PBEsol predicts that the (110) PuIn surface (P4/mmm) (8.8-Å-thick slab) has an average nearest-neighbor distance of 3.083 angstrom, a film thickness t from the outermost nuclear positions of 6.650 angstrom and a minimum nearest-neighbour distance of 3.044 angstrom.
HSE06 predicts that ZrIrCoZn (F-43m) has a calculated energy band gap of 0.00 eV.
r2SCAN gives neutral V(Cr) in Cr2Ru (Fd-3m) (24-atom simulation cell) a mean radial shift ⟨Δr⟩ of the defect's first neighbours (negative if inward) of -0.166 angstrom and a maximum atomic displacement in the host lattice of 0.174 angstrom.
HSE06 gives Cd2ZnWO6 (P21/c) a calculated largest gap near EF of 4.017 eV and a calculated electronic gap between occupied and empty levels of 4.017 eV.
r²SCAN+rVV10 predicts that a neutral N vacancy in NiN2S2 (C2/m) (35-atom cell, from the pure elements) (remark: doubtful) has a ΔEf of 2.75 eV.
HISS+SOC predicts that a sheet of IrPS3Se (C2/m) (1 layer) has a calculated energy band gap of 3.15 eV.
HSE06 predicts that the (001) Pd8Cu2In surface (C2/m) (11.8-Å-thick slab) has a calculated energy band gap of 0.00 eV.
r2SCAN predicts that a neutral C vacancy (site 2 of 2) in ZrTa2C3 (Immm) (30-atom cell) has a mean radial shift ⟨Δr⟩ of the defect's first neighbours (negative if inward) of 0.098 angstrom and a maximum atomic displacement in the host lattice of 0.142 angstrom.
rVV10 predicts that a 2D slab of IrNi3Se8 (P-3m1) (2 monolayers) has a DOS within ~0.2 eV of EF of 0.428 states/eV per atom.
PBEsol gives the (010) surface of Cs2Sb (Pnma) (9.5 Å film) (remark: doubtful) an EA of 1.47 eV.
r2SCAN predicts that Co4Ag4CuRu3 (Cm) has a formation energy from the elements of 0.44 eV atom⁻¹.
PET-OMat-S (machine-learned potential) predicts that Sc3MnCu2Pb3 (Amm2) has a GH of 26.56 GPa, a VRH Young's modulus of 71.32 GPa, a maximum phonon frequency at Γ (simulation cell) of 210.1 cm⁻¹, a Voigt-Reuss-Hill Poisson ratio ν_VRH of 0.342, a speed of sound (longitudinal, polycrystalline) of 3.644 km/s and a speed of sound (shear waves, polycrystal) of 1.784 km/s.